Simulation summary

r²SCAN run on 2H-aluminum nitride, aluminum-site vanadium finished: local moment on the V atom (charge -1, in its PAW sphere) = 2.37 μB